First-principles data

Q: What does HSE06 give for the (001) surface of TiO2-II (Pbcn) (7.3 Å film)?
A: The electron affinity is 4.1 eV.
Experiment gives TiO2 (phase not stated) an electron affinity of 4.1 eV.

Q: What does PBEsol give for the intermetallic CoAg(10-10) surface (P6₃/mmc) (4.6 Å film)?
A: The nearest-neighbor distance averaged over all atoms is 2.427 Å, the separation of the film's two opposite outermost atomic planes is 2.557 Å and the smallest interatomic separation is 2.229 Å.

Q: What does r2SCAN give for the intermetallic ThRhGa(10-10) surface (P-62m) (6.1 Å film) (remark: doubtful)?
A: The density of states N(E) averaged over approximately EF ± 0.2 eV is 0.590 states/eV per atom.

Q: What does PBE0@PBE give for low cristobalite (O₂Si)?
A: The calculated largest spacing between adjacent energy levels near the Fermi level is 8.334 eV and the calculated ε(lowest unoccupied) − ε(highest occupied) is 8.334 eV.
In experiments on O2Si (phase not stated), the band gap is 9.0 eV (indirect).

Task: estimate the PBE+D3(BJ) result for a neutral sulfur vacancy (VS) (site 2 of 3) in S₃SeSnTi (P3m1) (24-atom cell, from the pure elements).
Answer: formation enthalpy 1.8 eV

Task: estimate the PBE result for the CaGeSi(11-20) surface (R3m) (9.8 Å film).
Answer: specific surface energy 0.9 J m-2

Task: estimate the PBEsol result for Cs₂NaBr₃ (cesium sodium bromide) (P-3m1).
Answer: V/N 39 Å³/atom

Task: estimate the PBE+D3(BJ) result for MoS₂Se₂Sn (Cm).
Answer: density of states N(E) averaged over approximately EF ± 0.2 eV 0.358 states/eV per atom

Q: What does r2SCAN give for selenium replacing arsenic (SeAs) in chalcopyrite As₂CdGe (1 in 16)?
A: The a-axis lattice constant is 5.993 Å, the length of lattice vector c is 11.39 Å, the mean dopant-site bond length (CN = 4) is 2.653 Å and the volume change per atom is 1.071 %.

Task: estimate the rev-vdW-DF2 result for ordered Ge₀.₅Si₀.₅C (P-6m2).
Answer: calculated largest spacing between adjacent energy levels near the Fermi level 1.423 eV and calculated ε(lowest unoccupied) − ε(highest occupied) 1.423 eV

Q: What does PET-OMat-S (machine-learned potential) give for the (0 0 1) surface plane of galena (PbS) (Fm-3m) (8.8 Å film)?
A: The specific surface energy is 0.2 J m-2.

Task: estimate the LDA result for ordered Sn₁.₅Ge₁.₅N₄ (Pm).
Answer: calculated largest spacing between adjacent energy levels near the Fermi level 0.526 eV and calculated ε(lowest unoccupied) − ε(highest occupied) 0.526 eV